Simulation summary

Within r2SCAN, for the best-conducting or the mean polarisation, Li15Cu8Sn6 [No. 147] (remark: above a zero of ε1 at 2.67 eV that is too damped to count) is found to have an energy of the first plasmon for the polarisation of highest conductivity or averaged over polarisations of 12.30 eV.
Within r2SCAN+rVV10, for the best-conducting or the mean polarisation, NaHgCl [P4/nmm] is found to have an energy of the first plasmon for the polarisation of highest conductivity or averaged over polarisations of 4.10 eV.
Within r2SCAN, for the best-conducting or the mean polarisation, Al6Si4Sb [No. 167] is found to have an energy of the first plasmon for the polarisation of highest conductivity or averaged over polarisations of 16.72 eV.
testibiopalladite (PdSbTe) was studied in r2SCAN+rVV10, for the best-conducting or the mean polarisation (remark: above a zero of ε1 at 0.97 eV that is too damped to count), where its energy of the first plasmon for the polarisation of highest conductivity or averaged over polarisations equals 17.62 eV.
Chevrel phase LiMo6S8 (wavelength: 555, thickness: 200) was studied in PBEsol, for the best-conducting or the mean polarisation (remark: above a zero of ε1 at 0.87 eV that is too damped to count), where its energy of the first plasmon for the polarisation of highest conductivity or averaged over polarisations equals 21.80 eV.
Pd2GaAl2 [No. 164] (wavelength: 633, thickness: 10) was studied in PBE, for the best-conducting or the mean polarisation, where its energy of the first plasmon for the polarisation of highest conductivity or averaged over polarisations equals 15.52 eV.
ZrSBr [No. 59] (wavelength: 633, thickness: 10) was studied in PBE, for the best-conducting or the mean polarisation, where its energy of the first plasmon for the polarisation of highest conductivity or averaged over polarisations equals 2.07 eV.
Within r2SCAN, for the best-conducting or the mean polarisation, Mg2Hg [Pnma] is found to have an energy of the first plasmon for the polarisation of highest conductivity or averaged over polarisations of 9.94 eV.